Crystal & System & Method & Remark & Passivation reaction energy (negative if exothermic) exchanging atoms with F2 molecules and O2 molecules (Fermi level at mid-gap of monolayer MoS2) [eV] \\
\hline
Hf-backed O dangling bond with its O replaced by F, near the amorphous-HfO2/monolayer-MoS2 interface & 2.0 Å into the amorphous HfO2 from interface 1 & HSE06+D3(BJ) & one site in one model; not checked against measurements & -3.55 \\